Within PBE, PtPdIr₂Si₄ (Pm) is found to have a ΔHf of -0.69 eV/atom. Within PBE+D3(BJ), antimony oxysulfide (P4/nmm) is found to have a ΔHf of -0.69 eV/atom. Within SevenNet-l3i5 (machine-learned potential), SnSi5C6 (Cm) is found to have a ΔHf of -0.03 eV/atom. A sheet of WMoS4 was studied in vdW-DF-cx, where its ΔHf equals -1.03 eV/atom.